With DFT (PBEsol), we obtain for randomly placed Al vacancies in Ru2Al3 [I4/mmm] (6.0 per 100 lattice sites, or 10% of the Al sites) a typical spacing from one ruthenium atom to the closest other ruthenium atom of 2.95 angstrom, a typical separation of Ru from its nearest Al neighbour of 2.49 angstrom and a typical spacing from one aluminum atom to the closest other aluminum atom of 2.67 angstrom.